{"compound": "NaCNS", "space_group": "#62", "system": "(010) facet, thickness t = 10.0 Å", "method": "HSE12s", "CBM depth below vacuum [eV]": 1.42}
{"compound": "TaSe₂H", "space_group": "#160", "system": "neutral tantalum vacancy, 28-atom host supercell, chemical potentials taken from the elemental phases", "method": "TPSS", "remark": "doubtful: it includes the strain energy of another functional's geometry", "energy of formation [eV]": 7.41}
{"compound": "TaNi₉Sb₂", "space_group": "#123", "system": "tungsten replacing tantalum, sublattice concentration 1/4", "method": "SOGGA", "electronic DOS in a window of about ±0.4 eV centered on the Fermi energy [states/eV per atom]": 0.718}
{"compound": "V2Te9", "space_group": "C2/c", "method": "SCAN0", "remark": "doubtful: a missing or small moment may come from starting with too little spin, or none", "computed width of the largest electronic gap close to EF [eV]": 1.589, "computed energy gap between occupied and unoccupied states [eV]": 1.589}